Calculated properties

We ran harmonic transition-state theory on RPBE//rev-vdW-DF2 on the reaction Ru(CH2CHCHCH2)(PhEt)* + O* → Ru(PhEt)* + CH2CHCHCH2O* on Ru(10-11) (PhEt: ethylbenzene) (remark: an adsorbate's ring lies on the surface, and has nearly left its metal; the barrier may be far too high, as the path may not begin at the reactant's lowest pose; an earlier saddle may be higher) and found that its log10 of the forward rate constant in s⁻¹ (200 °C, per site at unit coverages) is -9.9, its log10 of the forward rate constant in s⁻¹ (300 °C, per site at unit coverages) is -5.7 and its log10 of the forward rate constant in s⁻¹ (400 °C, per site at unit coverages) is -2.8.
When cyclo[CH(CH3)CH2CH2CH2CH2]* → cyclo[C(CH3)CH2CH2CH2CH2]* + H* on Rh(100) is calculated with harmonic transition-state theory on rev-vdW-DF2 (remark: this method missed its lab check on barriers), the log10 of the forward rate constant in s⁻¹ (200 °C) is 7.2, the log10 of the forward rate constant in s⁻¹ (300 °C) is 8.1, the log10 of the forward rate constant in s⁻¹ (400 °C) is 8.8, the log10 of the backward rate constant in s⁻¹ (300 °C, per site at unit coverages) is 6.9 and the log10 of the reaction probability per collision from the gas (300 °C) is -1.6.
When the surface reaction Al(CH3)F* → Al(CH3)* + F* on RhAl (110), Al/Rh-terminated, carrying 6.9 Al(CH3) per nm² beforehand (1.01 nm² cell) is calculated with harmonic transition-state theory on RPBE//rev-vdW-DF2 (remark: the layer rearranges into a higher form than its reference, and a lower one may exist; an adsorbed state may be short-lived; the saddle has no imaginary mode on a rigid slab; the surface itself rearranges), the log10 of the forward rate constant in s⁻¹ (200 °C) is -0.5, the log10 of the forward rate constant in s⁻¹ (300 °C) is 1.9 and the log10 of the forward rate constant in s⁻¹ (400 °C) is 3.7.
We ran harmonic transition-state theory on RPBE//rev-vdW-DF2 on the reaction CNH* → NH* + C* on Al/Cu-terminated η2-CuAl(001) (axes b < c < a) (remark: the surface itself rearranges) and found that its log10 of the forward rate constant in s⁻¹ (200 °C) is 1.1, its log10 of the forward rate constant in s⁻¹ (300 °C) is 3.3, its log10 of the forward rate constant in s⁻¹ (400 °C) is 4.7 and its log10 of the backward rate constant in s⁻¹ (300 °C, per site at unit coverages) is -0.3.